Simulation summary

| Formula | Space group | Case | Functional | Remark | Workfunction [eV] |
|---|---|---|---|---|---|
| Pd2B | Pnnm | (0 1 0) slab, film thickness 10.2 Å | r2SCAN+SOC | - | 4.51 |
| In2AlSb3 | Cm | (0 1 0) slab, film thickness 11.5 Å | HSE | - | 4.41 |
| Nb4VC5 | - | (110) film, ~9 Å thick ({321} of the parent cubic lattice), outermost Nb replaced by Mo | HSE | - | 3.90 |
| Ti6CoCu | I4/mmm | (1 0 0) slab, film thickness 6.3 Å | r2SCAN+rVV10 | - | 4.10 |
| Hf2PtSe3Te3 | - | bromine-on-selenium substitution (Br_Se) (site 2 of 3) in a sheet, sublattice concentration 1/9 | optB86b-vdW | doubtful | 5.25 |
| Mg4ScRh5 | P4/mmm | (1 1 0) slab, film thickness 6.6 Å | LDA | - | 4.21 |
| Fe3CoNi | R3m | (11-20) slab, film thickness 6.1 Å | r²SCAN | not the ground state | 4.05 |
| Nb10Ge7 | P-31m | (10-10) slab, film thickness 13.4 Å | HSE | - | 4.64 |
| Ta5W4Pt | P4/mmm | (1 1 0) slab, film thickness 9.1 Å | GGA-PBEsol | - | 4.80 |
| CaLa2Zn | Immm | (0 0 1) slab, film thickness 12.3 Å | r2SCAN+D3(BJ) | - | 2.55 |
| Ca2AlF8 | - | (100) film, slab thickness of about 13 Å, indexed in the ordered cell, Ca atoms nearest the surface replaced with Ba | HSE | - | 7.21 |
| L12 PtCu3 | - | (1 1 1) slab, film thickness 6.4 Å | LDA | doubtful | 5.40 |